Computed values

crystal	symmetry	theory	result
C7H6N2O3	P21/c	r²SCAN+rVV10	electron density of states mass 6.9 m_e; effective density of conduction states at 300 K 4.5e+20 per cm³; distance to the next conduction band 0.00 eV; hole mass 4.7 m_e; hole density of states mass 4.0 m_e; effective density of valence states at 300 K 2e+20 per cm³
cesium dodecachlorododecaborate	R-3, no. 148	r2SCAN	electron density of states mass 1.0 m_e; effective density of conduction states at 300 K 2.6e+19 per cm³; distance to the next conduction band 0.36 eV; hole mass 49 m_e; hole density of states mass 11 m_e; effective density of valence states at 300 K 9.3e+20 per cm³
RbLuO$_2$	P6$_3$/mmc, no. 194	r2SCAN	electron density of states mass 1.3 m_e; effective density of conduction states at 300 K 3.9e+19 per cm³; distance to the next conduction band 0.56 eV; hole mass 2.3 m_e; hole density of states mass 6.9 m_e; effective density of valence states at 300 K 4.5e+20 per cm³
Rb4CdF6	R-3c	r2SCAN	electron density of states mass 0.52 m_e; effective density of conduction states at 300 K 9.4e+18 per cm³; distance to the next conduction band 1.65 eV; hole mass 26 m_e; hole density of states mass 24 m_e; effective density of valence states at 300 K 2.9e+21 per cm³
CdRuCl$_6$	C2/m, no. 12	r²SCAN+rVV10	electron density of states mass 10 m_e; effective density of conduction states at 300 K 8.5e+20 per cm³; distance to the next conduction band of its spin 0.00 eV; hole mass 9.2 m_e; hole density of states mass 9.8 m_e; effective density of valence states at 300 K 7.7e+20 per cm³
Ag3TeI	R3	r²SCAN+rVV10	electron density of states mass 0.35 m_e; effective density of conduction states at 300 K 5.2e+18 per cm³; distance to the next conduction band 0.93 eV; hole mass 0.90 m_e; hole density of states mass 2.0 m_e; effective density of valence states at 300 K 7.1e+19 per cm³
MnWO4	C2/c	r²SCAN+U+rVV10	electron density of states mass 1.6 m_e; effective density of conduction states at 300 K 5.3e+19 per cm³; distance to the next conduction band of its spin 0.40 eV; hole mass 4.6 m_e; hole density of states mass 5.3 m_e; effective density of valence states at 300 K 3.1e+20 per cm³
BaAl$_4$O$_7$	C2/c, no. 15	r2SCAN	electron density of states mass 0.44 m_e; effective density of conduction states at 300 K 7.2e+18 per cm³; distance to the next conduction band 1.88 eV; hole mass 1.9 m_e; hole density of states mass 8.0 m_e; effective density of valence states at 300 K 5.7e+20 per cm³
Cs$_3$YSc$_2$Se$_6$	C2/m, no. 12	r²SCAN+rVV10	electron density of states mass 1.4 m_e; effective density of conduction states at 300 K 4e+19 per cm³; distance to the next conduction band 0.35 eV; hole mass 0.71 m_e; hole density of states mass 1.4 m_e; effective density of valence states at 300 K 4.1e+19 per cm³
Mn2NbV3(PO4)6	P1	r²SCAN+U	electron density of states mass 16 m_e; effective density of conduction states at 300 K 1.7e+21 per cm³; distance to the next conduction band of its spin 0.02 eV; hole mass 45 m_e; hole density of states mass 13 m_e; effective density of valence states at 300 K 1.2e+21 per cm³
NaNdTe$_2$	R-3m, no. 166	r²SCAN+rVV10	electron density of states mass 1.2 m_e; effective density of conduction states at 300 K 3.1e+19 per cm³; distance to the next conduction band 2.12 eV; hole mass 0.66 m_e; hole density of states mass 1.3 m_e; effective density of valence states at 300 K 3.6e+19 per cm³
C$_{10}$H$_{22}$Cl$_4$N$_2$Pd	P2$_1$/c, no. 14	r²SCAN+rVV10	electron density of states mass 13 m_e; effective density of conduction states at 300 K 1.2e+21 per cm³; distance to the next conduction band 0.00 eV; hole mass 10 m_e; hole density of states mass 9.1 m_e; effective density of valence states at 300 K 6.8e+20 per cm³
KAg2HfF8	P-1	r2SCAN	electron density of states mass 18 m_e; effective density of conduction states at 300 K 1.9e+21 per cm³; distance to the next conduction band of its spin 3.11 eV; hole mass 30 m_e; hole density of states mass 12 m_e; effective density of valence states at 300 K 1.1e+21 per cm³
Sc4TiO4Se4	C2/m	r2SCAN	electron density of states mass 0.59 m_e; effective density of conduction states at 300 K 1.2e+19 per cm³; distance to the next conduction band 1.17 eV; hole mass 0.35 m_e; hole density of states mass 1.0 m_e; effective density of valence states at 300 K 2.5e+19 per cm³
strontium selenogallate	I422, no. 97	r²SCAN+rVV10	electron density of states mass 0.34 m_e; effective density of conduction states at 300 K 4.9e+18 per cm³; distance to the next conduction band 2.05 eV; hole mass 0.81 m_e; hole density of states mass 2.5 m_e; effective density of valence states at 300 K 1e+20 per cm³
C6H8ClNO	P21/c	r²SCAN+rVV10	electron density of states mass 18 m_e; effective density of conduction states at 300 K 1.9e+21 per cm³; distance to the next conduction band 0.00 eV; hole mass 26 m_e; hole density of states mass 20 m_e; effective density of valence states at 300 K 2.2e+21 per cm³